DFT results

compound; symmetry; method; result
cesium gallium aluminum chloride CsGaAl₂Cl₈; R-3, no. 148; r²SCAN+rVV10; "energy above the hull (EAH) 22 meV per atom; E_coh per atom 3.64 eV per atom; mass per unit volume 2.59 g cm⁻³"
Tl₃CmS₃; P2₁/m, no. 11; r²SCAN+rVV10; energy separation to the next valence band of the same spin 0.14 eV
TiH₂Br₃; P6₃/mmc, no. 194; r²SCAN+U+rVV10; "me* in the ab plane 44 m_e; me*[001] 3.0 m_e"
Mg-In-Ga compound Mg₃InGa₂; P4/mmm, no. 123; r²SCAN; "abs(CQ) for Ga 13.4 MHz; position of the highest-frequency peak in the gallium NQR spectrum 6.69 MHz"
Nb₃OBr₇; P3m1, no. 156; r²SCAN; bandgap (r2SCAN, SOC not included) 0.88 eV
C₁₈H₁₄F₄I₂N₄; C2/m, no. 12; r²SCAN+rVV10; "electron effective mass along the b axis 12 m_e; me* (5° from [10−1]) 12 m_e; me* (20° from c*) 19 m_e"
MgZr5In6; C2/m; r²SCAN; "real part ε1 of the complex permittivity for 633 nm light 3.4; ε2 at 633 nm 20"
Sr₂BiSbS₅; Cmc2₁, no. 36; r²SCAN+rVV10 shifted to the HSE06 gap; "long-wavelength index of refraction 3.05; high-frequency dielectric constant 9.30; n(589 nm) 3.83; long-wavelength refractive-index anisotropy 0.180; double refraction for 589 nm light 0.327; direct absorption edge (α = 1 μm⁻¹) 1.52 eV"
Ir-In compound Ir₂In₃; Immm, no. 71; r²SCAN; "average partial charge on iridium by Bader partitioning -1.08 e; average partial charge on indium by Bader partitioning 0.72 e"
K2MgCrF6; I4/mmm; r²SCAN+U; "3p orbital population per K atom (occupied states) 6.0; centroid of the occupied K 3p PDOS (E_VBM = 0) -14.19 eV; 3d orbital population per Cr atom (occupied states) 4.3; centroid of the occupied Cr 3d PDOS (E_VBM = 0) -1.84 eV; 2p orbital population per F atom (occupied states) 5.8; centroid of the occupied F 2p PDOS (E_VBM = 0) -5.99 eV"
silver manganese chloride AgMn₅Cl₁₂; C2/m, no. 12; r²SCAN+U+rVV10; largest sphere-integrated spin magnetisation 4.49 Bohr magnetons
strontium nickel technetium oxide Sr₃NiTc₂O₉; P-3m1, no. 164; HSE; calculated electronic band gap 1.2 eV
CoAu₃(NH₃)₆(CN)₆·2H₂O; P-1, no. 2; r²SCAN+rVV10; "hole mass 10° off [110] 2.0 m_e; hole mass 5° off [1−10] 3.5 m_e"
ordered Hf₀.₅Zr₀.₅Co; P4/mmm, no. 123; r²SCAN; average imaginary part of the interband relative permittivity (800–2500 nm) 17
SrScGe; P4/nmm; r²SCAN; net magnetic moment μ 0.3 μB/atom
Zr₈Sn₄CN₃; P-3m1, no. 164; r²SCAN; "modulus of rigidity 80.1 GPa; Young's modulus of elasticity 203 GPa; Poisson's coefficient ν 0.27; mass per unit volume 7.47 g cm⁻³; bulk modulus −V(∂P/∂V) 145 GPa; AU 0.10"
InSbO4; Cmmm; r²SCAN; "DOS effective mass md* of the conduction band 0.23 m_e; NC (300 K) 2.7e+18 per cm³; energy difference between the first and second conduction bands 3.92 eV; hole effective mass 1.7 m_e; m*_DOS,h 1.7 m_e; effective density of states in the valence band at 300 K 5.4e+19 per cm³"
Pd3Cu2Au6; P-1; r²SCAN; "4d orbital population per Pd atom (occupied states) 9.5; normalized first moment of the occupied Pd 4d projected density of states about EF -2.27 eV; 3d orbital population per Cu atom (occupied states) 9.8; normalized first moment of the occupied Cu 3d projected density of states about EF -2.17 eV; 5d orbital population per Au atom (occupied states) 9.7; normalized first moment of the occupied Au 5d projected density of states about EF -4.35 eV"
Rb₃LuP₂S₈; P2₁, no. 4; r²SCAN+rVV10; "energy above the hull (EAH) 0.0 meV per atom; E_coh per atom 4.01 eV per atom; mass per unit volume 3.44 g cm⁻³"
Tl₃CuTe₂Se₆; C2/m, no. 12; r²SCAN+rVV10; "real part ε1 of the complex permittivity for 633 nm light 0.23; ε2 at 633 nm 29"
Cs2SnOS2; C2/m; r²SCAN+rVV10 shifted to the HSE06 gap; "b-axis refractive index at 589 nm 1.81; n(589 nm) at 59° from c 1.93; refractive index at 589 nm for light polarized at 18° to a 2.06"
ordered W₀.₂₅Mo₀.₇₅; Cmcm, no. 63; r²SCAN; calculated E_gap with SO coupling 0.00 eV
CuGeTeO₆; C2/c, no. 15; r²SCAN; "modulus of rigidity 48.0 GPa; Young's modulus of elasticity 128 GPa; Poisson's coefficient ν 0.33; mass per unit volume 6.14 g cm⁻³; bulk modulus −V(∂P/∂V) 115 GPa; AU 3.2"
La-Zn-Al compound La₂ZnAl₃; Fmmm, no. 69; r²SCAN; mass per unit volume 4.80 g cm⁻³
Mn-Pd-Zn compound MnPd₆Zn; P4/mmm, no. 123; r²SCAN; "3d orbital population per Mn atom (occupied states) 5.4; normalized first moment of the occupied Mn 3d projected density of states about EF -2.94 eV; 4d orbital population per Pd atom (occupied states) 9.4; normalized first moment of the occupied Pd 4d projected density of states about EF -2.67 eV; 3d orbital population per Zn atom (occupied states) 10; normalized first moment of the occupied Zn 3d projected density of states about EF -7.00 eV"
Rb3LaNp2Te6; C2/m; r²SCAN+rVV10 shifted to the HSE06 gap; "n(589 nm) at 9° from c 2.49; refractive index at 589 nm nearly normal to the bc plane 2.94; b-axis refractive index at 589 nm 3.32"
RbCrP₂Se₃S₄; C2, no. 5; r²SCAN+rVV10; energy separation to the next valence band of the same spin 0.05 eV
Ag5Ga3; Immm; r²SCAN; "silver 4d density of states at the Fermi energy per eV per silver atom 0.040; gallium 4s density of states at the Fermi energy per eV per gallium atom 0.075; gallium 4p density of states at the Fermi energy per eV per gallium atom 0.31"
Sr-Mg-In compound Sr₃Mg₄In₄; Immm, no. 71; r²SCAN; "σ_abs/V for a small spherical nanoparticle in water at λ = 400–700 nm 16 μm²/μm³; σ_abs/V for a small spherical nanoparticle in water at λ = 700–1350 nm 6.4 μm²/μm³"
LaCuGeF; P4/nmm, no. 129; r²SCAN; ρ × λ (worst axis) 796 ×10⁻¹⁶ Ω m²
strontium magnesium fluoride Sr₄Mg₃F₁₄; P-62m, no. 189; r²SCAN; "mean Sr Bader volume 15.8 Å³; mean Mg Bader volume 4.7 Å³; mean F Bader volume 14.2 Å³"
C₁₂H₁₈Fe₃N₄O₁₈; P-1, no. 2; r²SCAN+U+rVV10 shifted to the HSE06 gap; "n(589 nm) at 14° from c 1.24; refractive index at 589 nm for light polarized at 16° to a 1.55; index of refraction at 43° to the b-axis for a wavelength of 589 nm 1.90"